Lu<sub>5</sub>Te<sub>7</sub> (C2/m, #12), (001) facet
functional: r²SCAN
surface energy: 0.36 J/m2

Er<sub>4</sub>Cu<sub>5</sub>P<sub>7</sub> (I-42m, #121), (101) facet
functional: r²SCAN
surface energy: 1.05 J/m2

Sb<sub>2</sub>AsSe (R-3m, #166), (10-11) facet
functional: r2SCAN+rVV10
surface energy: 0.21 J/m2

Pt<sub>2</sub>Cd (Fd-3m, #227), (110) facet
functional: r2SCAN+rVV10
surface energy: 1.42 J/m2

SnNbO<sub>4</sub> (Cm, #8), (401) facet
functional: r²SCAN
surface energy: 0.72 J/m2

NaAlSi3O8 (P-1), (100) surface
functional: r²SCAN
surface energy: 1.14 J/m2

Y<sub>2</sub>Pt<sub>3</sub>In<sub>5</sub> (Cmc2<sub>1</sub>, #36), (061) facet
functional: r²SCAN
surface energy: 1.14 J/m2

GaGe6Te8 (R-3), (01-15) surface
functional: r2SCAN+rVV10
surface energy: 0.24 J/m2

In<sub>3</sub>GaP<sub>4</sub> (P-43m, #215), (331) facet
functional: r2SCAN+rVV10
remark: may be polar
surface energy: 1.07 J/m2

Cu<sub>9</sub>Si<sub>2</sub>O<sub>8</sub>(NO<sub>3</sub>) (P1, #1), (11-1) facet
functional: r²SCAN
remark: may be polar
surface energy: 0.35 J/m2

Ba<sub>2</sub>RuO<sub>3</sub> (Immm, #71), (001) facet
functional: r2SCAN+rVV10
surface energy: 0.70 J/m2

orthorhombic NdVO<sub>3</sub>, (121) facet
functional: r²SCAN
surface energy: 1.37 J/m2

SrMg (Pm-3m, #221), (100) facet
functional: r2SCAN+rVV10
surface energy: 0.69 J/m2

Sr<sub>2</sub>AgIn<sub>3</sub> (Cm, #8), (20-1) facet
functional: r²SCAN
surface energy: 0.53 J/m2

Y<sub>6</sub>Mg<sub>5</sub>Sn (Cmmm, #65), (010) facet
functional: r²SCAN
surface energy: 1.02 J/m2

Hg2Ru2O7 (Fd-3m), (210) surface
functional: r2SCAN+rVV10
surface energy: 1.38 J/m2

SrAu<sub>5</sub> (P6/mmm, #191), (30-31) facet
functional: r²SCAN
surface energy: 0.86 J/m2

Ca<sub>3</sub>Ga<sub>2</sub>N<sub>4</sub> (C2/c, #15), (100) facet, alternative slab cut
functional: r²SCAN
surface energy: 1.22 J/m2

Pd3Te8 (R-3), (10-10) surface
functional: r²SCAN
surface energy: 0.28 J/m2

CoIr4 (I4/m), (100) surface
functional: r²SCAN
surface energy: 3.07 J/m2

Mn3Ru13 (Amm2), (111) surface
functional: r²SCAN
surface energy: 2.36 J/m2

SmPt2Cu3 (P6/mmm), (11-20) surface plane
functional: r²SCAN
surface energy: 1.62 J/m2

L10 CuAu (P4/mmm, #123), (101) facet
functional: r²SCAN
surface energy: 1.12 J/m2

Ti11RhB24 (R-3m), (10-11) surface
functional: r²SCAN
surface energy: 2.88 J/m2

ScPtAl (Pnma, #62), (001) facet
functional: r²SCAN
surface energy: 1.72 J/m2

ilmenite NiTiO<sub>3</sub>, (10-14) facet
functional: r²SCAN
surface energy: 1.10 J/m2

La<sub>2</sub>Pt<sub>3</sub>Ge (Pmm2, #25), (110) facet
functional: r²SCAN
surface energy: 1.02 J/m2

NbZn5 (Cmmm), (010) surface
functional: r²SCAN
surface energy: 1.16 J/m2

ScGeTe4 (Cmc21), (021) surface
functional: r2SCAN+D4
surface energy: 0.21 J/m2

Li<sub>3</sub>LaPt<sub>2</sub> (C2/m, #12), (001) facet
functional: r²SCAN
surface energy: 0.56 J/m2

BaGaSiH (P3m1, #156), (01-11) facet
functional: r²SCAN
remark: may be polar
surface energy: 0.82 J/m2

K2SO3 (P-3m1), (11-22) surface
functional: r²SCAN
surface energy: 0.37 J/m2